formula; symmetry; theory; calculated bandgap [eV]; observed
PaU2S6; Immm; hybrid DFT (HSE06); 0.76; -
Li3FeO4; P2/c; hybrid DFT (HSE06); 2.66; -
MgScInS4; Imma; hybrid DFT (HSE06); 1.70; -
ordered Cs0.75K0.25Te; Immm; hybrid DFT (HSE06); 1.18; -
BaMg2H6; P4/mmm; hybrid DFT (HSE06); 3.48; -
K2LiAlCl6; Fm-3m; hybrid DFT (HSE06); 5.53; -
CaCu2S2; P-3m1; hybrid DFT (HSE06); 2.42; -
Ag7Au2Al2; C2/m; DFT (r2SCAN); 0.00; -
CuVF6; P-1; hybrid DFT (HSE06); 3.41; -
CaCdBr4; C2/m; hybrid DFT (HSE06); 4.24; -
Mg2NbPd8; C2/m; DFT (r2SCAN); 0.00; -
AgCd2GaSe4; Cm; hybrid DFT (HSE06); 0.67; AgCd2GaSe4 (phase not stated): band gap = 1.74 eV (77 K, approximate value)